compound & symmetry & system & functional & remark & result \\
\hline
elemental silicon & Fd$\bar{3}$m & undissociated screw dislocation with interstitial H at its core,, Burgers vector 1/2⟨110⟩, line along ⟨110⟩, core structure: glide set, reconstructed with a double period, one defect per 15.4 Å of line & r2SCAN & this method missed its lab check & E$_{b}$ to the dislocation (q = +1, E$_{b}$ > 0 attractive) 0.82 eV; E$_{b}$ to the dislocation (q = 0, E$_{b}$ > 0 attractive) 1.10 eV \\
carborundum & P6$_{3}$mc & C-site B impurity at the basal 30° Shockley partial dislocation with Si core, 4H polytype, Burgers vector 1/3⟨1-100⟩, line along ⟨11-20⟩, glide plane (0001), core structure: glide set, with its core atoms paired along the line, one defect per 12.3 Å of line & r2SCAN & this method missed its lab check in Si & E$_{b}$ to the dislocation (q = -1, E$_{b}$ > 0 attractive) 0.53 eV; E$_{b}$ to the dislocation (q = +1, E$_{b}$ > 0 attractive) 2.15 eV; E$_{b}$ to the dislocation (q = 0, E$_{b}$ > 0 attractive) 1.05 eV \\
gallium monoarsenide & F$\bar{4}$3m & V_As at the Ga core of the 30° Shockley partial dislocation, Burgers vector 1/6⟨112⟩, line along ⟨110⟩, glide plane (111), core structure: glide set, with its core atoms paired along the line, one defect per 16.0 Å of line & r2SCAN & this method missed its lab check in Si; includes the potential of a charged line, which depends on the cell & E$_{b}$ to the dislocation (q = +1, E$_{b}$ > 0 attractive) 1.11 eV; E$_{b}$ to the dislocation (q = -1, E$_{b}$ > 0 attractive) 1.12 eV \\
gallium mononitride & P6$_{3}$mc & hydrogen on the nitrogen sublattice at a threading screw dislocation with b = [0001], b = [0001], u = [0001], lowest-energy core of those found, linear defect density 1/(10.4 Å) & r2SCAN & this method missed its lab check in Si & dislocation binding energy for a Fermi level 1.02 eV above the valence band maximum, positive if attractive 4.36 eV; dislocation binding energy for a Fermi level 2.25 eV above the valence band maximum, positive if attractive 5.55 eV \\
germanium & Fd$\bar{3}$m & substitutional P on the Ge site at the 30° Shockley partial dislocation, Burgers vector 1/6⟨112⟩, line along ⟨110⟩, glide plane (111), core structure: glide set, with its core atoms paired along the line, one defect per 16.1 Å of line & r2SCAN & this method missed its lab check in Si & E$_{b}$ to the dislocation (q = +1, E$_{b}$ > 0 attractive) 0.28 eV \\